BiLaMgBaO5 (#44) by WC (remark: doubtful: it includes the strain energy of another functional's geometry) -> ΔH_mix relative to BaMgLa2O5 (Immm) and BaMgBi2O5 (Immm) -8.554 meV/atom